Computed values

1. Ti3CN2 [P2_1/m, no. 11], neutral C vacancy defect (Vac_C), 24-atom cell: DFT-LDA average outward displacement of the defect's nearest neighbors 0.074 Å, displacement d_max of the most displaced host atom 0.082 Å
2. In6AlP7 [I-4m2, no. 119], neutral P vacancy defect (Vac_P) (site 3 of 4), 28-atom cell: DFT-LDA average outward displacement of the defect's nearest neighbors -0.143 Å, displacement d_max of the most displaced host atom 0.693 Å
3. Sr2ZrSnO6 [I4/m, no. 87], neutral antisite Zr on the Sr sublattice (Zr_Sr), 30-atom cell: GGA-PBE average outward displacement of the defect's nearest neighbors -0.193 Å, displacement d_max of the most displaced host atom 0.388 Å
4. InGa3Se2S2 [P3m1], neutral S-on-Se antisite (site 1 of 2), 32-atom cell: PBE+D3(BJ) average outward displacement of the defect's nearest neighbors -0.036 Å, displacement d_max of the most displaced host atom 0.036 Å